Simulation summary

wurtzite AlN, B on the Al site adjacent to O on the N site, charge 0, spin 1/2, about Cs symmetry, nucleus: Al with 4 N at 1.87 to 1.90 Å, 4.82 Å from the atom with the most spin, mean of 2 alike; r2SCAN on HSE06 geometries; ²⁷Al quadrupolar coupling constant 2.21 MHz; Voronoi atomic spin population ρ 0.005 electrons
sapphire (Al2O3), Nb on the Al site, charge +1, spin 1/2, about C1 symmetry, nucleus: Al with 6 O at 1.85 to 1.98 Å, 3.59 Å from the atom with the most spin; r2SCAN on HSE06 geometries; ²⁷Al quadrupolar coupling constant 1.67 MHz; Voronoi atomic spin population ρ 0.004 electrons